{"compound": "clean h-La2O3(0001) surface", "system": "ordered monolayer of the thiol C6H6S (R-SH → RS* + H*, R = phenyl, H* on a surface anion), 2.99 molecules/nm², 2 per cell", "method": "r2SCAN+rVV10 on rev-vdW-DF2 geometries", "remark": "this kind of calculation missed its lab check; such changes were mostly too negative; includes a rearrangement of the surface", "Φ_coated − Φ_uncoated (step in E_vac at zero band bending) [eV]": 0.29}
{"compound": "an O vacancy with added H near the interface of monoclinic HfO2(001) on amorphous SiO2", "system": "0.7 Å into the monoclinic HfO2 from interface 1", "method": "DFT-HSE06", "remark": "one site in one model; the defect moves or rebonds away from this site; the passivant doesn't stay bonded at the defect; includes a wider rearrangement of the stack; its depth differs with its charge; not checked against measurements", "binding energy (positive if bound) relative to interstitial H 4.7 Å into the monoclinic HfO2 (Fermi level at the VBM of monoclinic HfO2) [eV]": 0.48, "binding energy (positive if bound) relative to interstitial H 4.7 Å into the monoclinic HfO2 (Fermi level at mid-gap of monoclinic HfO2) [eV]": 0.48}
{"compound": "wurtzite CdSe", "space_group": "P63mc", "system": "Bi substituting for Se", "method": "DFT-HSE06", "remark": "not checked against measurements", "ZPL for capture of a valence-band hole (initial charge state -1) [eV]": 1.07, "relaxation energy for hole capture in charge state -1 [eV]": 0.32, "average phonon energy for hole capture in charge state -1 [meV]": 16, "lower bound to the Huang-Rhys S factor for hole capture at a centre in charge state -1": 19.4, "classical barrier for nonradiative hole capture in charge state -1 [eV]": 0.46, "luminescence band maximum for radiative capture of a hole by the defect with charge -1 [eV]": 0.76}
{"compound": "reactant complex (RC) for the ligand-exchange reaction PtF6 + TiCl4 → PtClF5 + TiCl3F in the gas phase", "system": "spin multiplicity 3", "method": "ωB97M-V//ωB97X-D3(BJ)", "remark": "not checked against measurements; strong spin-orbit coupling is left out", "H_rel (298 K, separated reactants as zero) [kJ/mol]": -166.5}
{"compound": "short-circuited W(110)/Pca2_1-Hf0.5Zr0.5O2(001)/W(110) heterostructure", "system": "8 cation planes thick, ordered alloy, bcc W strained to fit the film, abrupt single-domain model, polarization counted from cubic fluorite, with Zr in place of all the outermost cations at its top interface, polarized toward the top interface", "method": "r2SCAN+rVV10", "remark": "not checked against measurements", "out-of-plane polarization at the film center normalized to the bulk value [%]": 108}
{"compound": "gaseous BCl(NEt2)", "system": "name: chloro(diethylamido)boron", "method": "binary-encounter-Bethe (BEB) theory on G0W0 levels//ωB97X-D3(BJ)", "remark": "this method missed its lab check", "maximum total EI cross section [Å²]": 19.2}
{"compound": "a shorted capacitor of polar (Pca21) Hf0.5Zr0.5O2 (001) between Si-ended CoSi2(001) electrodes", "system": "8 cation planes thick, ordered alloy, fluorite-type CoSi2 strained to fit the film, abrupt single-domain model, polarization counted from cubic fluorite, with 1 O added for each outermost cation at its top interface, polarized toward the top interface", "method": "LDA on r2SCAN+rVV10 geometries", "remark": "not checked against measurements; the electrode is strained by up to 5.1%; an electrode reconstructed; includes any change in the interface's reconstruction", "oxidation energy of the stoichiometric interface (relative to O2 at 0 K, uncorrected) [eV per O added]": -4.71}
{"compound": "interstitial H near the interface of nitrided SiO2 on Si(110)", "system": "on the a-SiO2 side, 0.5 Å from interface 1, bonds: 1 N at charge +1, 1 Si at charge -1", "method": "TASK", "remark": "one site in one model; a metastable level in HSE06; the H stays a proton, with its electrons on the stack's own atoms; the same calculation in HSE06 missed its lab check", "Fermi energy relative to the Si VBM at which charge states 0 and -1 are equally stable [eV]": 0.61}
{"compound": "Mo", "space_group": "Im-3m", "system": "ordered alloy formed by replacing 1 out of every 16 Mo atoms with Zn, uncharged Mo15Zn ordered cell, symmetry Pm-3m, pulled along [100] under uniaxial stress", "method": "RPBE", "true tensile stress at 12.5% strain [GPa]": 22.1, "true tensile stress at 13.8% strain [GPa]": 21.8, "true tensile stress at 15% strain [GPa]": 21.1}
{"compound": "Cu", "space_group": "Fm-3m", "system": "randomly placed I atoms on Cu sites, 5.8 per 100 lattice sites", "method": "DFT-PBEsol", "remark": "the lattice partly rebuilt itself on relaxing; a cell changed shape, which a film might not allow; not fully relaxed", "root-mean-square displacement of atoms from their ideal lattice positions [angstrom]": 0.50, "maximum principal strain of any cell against the equal-volume ideal crystal, uncertainty up to 2 percentage points [%]": 7.2}
{"compound": "diffusion of the interstitial C along the coincidence interface of NiAl(110) with Ru(0001)", "system": "8:15 interface supercell, azimuthal rotation 30°, misfit strain of -0.2% and -2.2% taken up by Ru", "method": "DFT-r2SCAN", "remark": "this method missed its lab check; an idealized interface", "segregation energy relative to the same defect in bulk NiAl (negative = favourable) [eV]": -2.37}
{"compound": "adsorbate-free rutile-type SnO2(110)", "system": "ordered monolayer of the phosphonic acid C12H24F3O3P (R-PO(OH)2 → RPO3H* + H*, R = 12,12,12-trifluorododecyl, H* on a surface anion), 4.66 molecules/nm², 2 per cell", "method": "rev-vdW-DF2", "remark": "this kind of calculation missed its lab check; sensitive to the slab's thickness; such changes were mostly too negative; not every molecule is bonded to the surface", "Φ_coated − Φ_uncoated (step in E_vac at zero band bending) [eV]": -0.25}
{"compound": "elementary step NiCl2* → NiCl* + Cl* on NiSi(111) (Ni/Si termination, H precoverage 2.6 nm⁻²)", "system": "1.16 nm² of surface per periodic cell", "method": "r2SCAN+rVV10//rev-vdW-DF2", "remark": "the same calculation in rev-vdW-DF2 missed its lab check on clean surfaces' barriers; the layer rearranges into a higher form than its reference, and a lower one may exist; it may split as it lands", "activation energy from the adsorbed reactant [eV]": 0.63}
{"compound": "a-InZnO (In:Zn = 2:1)", "system": "O atom (bonded to 4 In at 2.08 to 2.19 Å), non-defective cell, melt-quench realization 8", "method": "r2SCAN with semicore states", "remark": "such values missed their lab check; a learned potential made the glass", "electric quadrupole coupling constant C_Q of the O-17 nucleus [MHz]": -2.34}
{"compound": "N on O's site near the interface of amorphous Al2O3 on amorphous InGa3Zn2O8", "system": "0.7 Å into the amorphous Al2O3 from interface 1, at a site bonded to 3 Al", "method": "HISS", "remark": "one site in one model; the same calculation in HSE06 missed its lab check", "(0/-1) charge transition level above the VBM of amorphous InGa3Zn2O8 [eV]": 2.78}
{"compound": "monoclinic ZrO2", "space_group": "P21/c", "system": "Cl on O's site next to interstitial H, charge +1, spin 1/2, on the O site with 3 Zr at a mean 2.09 Å, about C1 symmetry, nucleus: O with 4 Zr at 2.15 to 2.25 Å, 2.17 Å from the atom with the most spin", "method": "DD-PBE0 on HSE06 geometries", "remark": "this charge is never the stable one", "¹⁷O isotropic hyperfine coupling constant [MHz]": 0.32, "¹⁷O anisotropic hfi parameter (A∥ − a)/2 [MHz]": -3.08, "CQ(¹⁷O) [MHz]": -1.10, "∫(ρ↑ − ρ↓) dV over the atom's Voronoi cell [electrons]": 0.038}